Simulation summary

Q: What does BLYP give for Sb_Nb in TaNb2C3 (P-3m1, #164) (1 out of 8) (remark: doubtful: it includes the strain energy of another functional's geometry)?
A: The ΔE_sub is 6.7 eV.

Q: What does PBE give for O substituting for N in ZrMoN2 (P-6m2) (1 in 18)?
A: The ΔE_sub is -1.5 eV.